Calculations on MgEuSi (#62) with r²SCAN yield a states at the Fermi level of 0.43 per eV per atom.

Calculations on Hf2FeRu (P4/mmm) with r²SCAN yield a colour CIELAB (L*) of 75, a colour CIELAB (a*) of 0.00, a colour CIELAB (b*) of -1 and a colour CIELAB (C*) of 1.

With r²SCAN, we obtain for Pt$_4$Y$_3$Ca (#6) a reflectance (450 nm) of 48 %, a reflectance (550 nm) of 44 %, a reflectance (633 nm) of 48 % and a reflectance (650 nm) of 48 %.

With r2SCAN+rVV10, we obtain for K$_5$Cs$_2$O$_2$Cl$_3$ (#139) a volume of 29.6 Å³/atom.

With r²SCAN, we obtain for Ga$_3$V$_7$H$_2$ (#65) a nearest neighbours (V–H) of 1.84 Å and a nearest neighbours (V–Ga) of 2.64 Å.

Calculations on C$_8$H$_4$Cu$_3$IN$_8$ (#12) with r2SCAN+rVV10 shifted to the HSE06 gap yield an onset of direct absorption at 1 per μm of 3.19 eV, a theoretical onset above band gap of 0.12 eV, an onset of direct absorption at 10 per μm of 3.70 eV, a direct absorption at 589 nm of 0.00 per μm and an efficiency of an ideal solar cell 0.5 μm thick by direct absorption of 2.7 %.

With r²SCAN, we obtain for Pt$_2$RhFe (#65) a site moments (Fe) of 3.43 μB, a site moments (Rh) of 0.64 μB and a site moments (Pt) of 0.37 μB.

Calculations on α-MnSO$_4$ with r2SCAN+U yield a Curie Weiss temperature of -24 K. When MnSO4 (Cmcm) is measured, the Curie-Weiss temperature is -24 K (magnetic susceptibility).

With r²SCAN, we obtain for GaKSi (#187) a distance to the next valence band of 0.00 eV.

With r2SCAN+U, we obtain for VNaRb$_2$OF$_5$ (#107) a nearest neighbours (V–O) of 1.64 Å, a nearest neighbours (V–F) of 1.95 Å, a nearest neighbours (Na–F) of 2.27 Å and a nearest neighbours (Rb–F) of 2.93 Å.

With r2SCAN+rVV10, we obtain for SnLaCsBr6 (P312, No. 149) a hole mass (in the ab plane) of 4.3 m_e and a hole mass (along c) of 7.8 m_e.

With r²SCAN, we obtain for GaNiHf (#189) a shear modulus of 92.1 GPa, a Young's modulus of 233 GPa, a Poisson ratio of 0.26, a density of 11.2 g/cm³, a hydrostatic bulk modulus of 163 GPa and a universal anisotropy index of 0.46.

With r²SCAN, we obtain for Au$_3$AgY (#11) a width of hyperbolic range of 0.00 eV and a mean interband ε2 from 800 to 2500 nm of 40.

With r²SCAN, we obtain for Np$_3$MgRb$_2$O$_{12}$ (#166) a formation energy of -2.73 eV/atom.

Calculations on GaMgNaF$_6$ (#163) with r²SCAN yield an electrons per atom (filled shells, Ga 4s) of 0.4, a band centre from the valence band top (filled shells, Ga 4s) of -4.38 eV, an electrons per atom (filled shells, Ga 4p) of 0.5, a band centre from the valence band top (filled shells, Ga 4p) of -2.58 eV, an electrons per atom (filled shells, F 2p) of 5.7 and a band centre from the valence band top (filled shells, F 2p) of -1.16 eV.

With r²SCAN, we obtain for AgCo$_6$P$_4$ (#187) a bulk modulus of 220 GPa.

With r2SCAN+rVV10, we obtain for Ba3Sn2Sb2 (C2/m) an elastic constant (C44) of 36.0 GPa, an elastic constant (C55) of 19.9 GPa, an elastic constant (C66) of 9.4 GPa, an elastic constant (C15) of 15.1 GPa, an elastic constant (C25) of -3.4 GPa and an elastic constant (C35) of 1.1 GPa.

With r²SCAN, we obtain for Ge$_2$PoO$_6$ (#162) a nearest neighbours (Ge–O) of 1.89 Å and a nearest neighbours (Po–O) of 2.27 Å.

Calculations on V$_2$TaGe$_6$ (#21) with r²SCAN yield a magnetic moment of 0.10 μB/atom.

Calculations on Ce4ThN5H4 (I-4) with r²SCAN yield a magnetisation of 0.057 T.

With r2SCAN+rVV10, we obtain for AlLa$_3$O (#221) a shear modulus of 42.3 GPa, a Young's modulus of 106 GPa, a Poisson ratio of 0.26, a density of 6.04 g/cm³, a hydrostatic bulk modulus of 73.0 GPa and a universal anisotropy index of 0.06.

Calculations on MgWPd6 (P4/mmm) with r²SCAN yield a shear modulus of 86.2 GPa, a Young's modulus of 223 GPa, a Poisson ratio of 0.29, a density of 11.7 g/cm³, a hydrostatic bulk modulus of 181 GPa and a universal anisotropy index of 0.39.

Calculations on BeTl$_2$SiTe$_4$ (#121) with r2SCAN+rVV10 yield an electrons per atom (filled shells, Te 5p) of 4.2 and a band centre from the valence band top (filled shells, Te 5p) of -2.16 eV.

Calculations on Ag2Zn(SCN)4 (C2/c) with r2SCAN shifted to the HSE06 gap yield a refractive index at long wavelengths of 1.93, an electronic permittivity of 3.71, a refractive index at 589 nm of 1.99, a birefringence at long wavelengths of 0.345, a birefringence at 589 nm of 0.390 and a Abbe number of 21.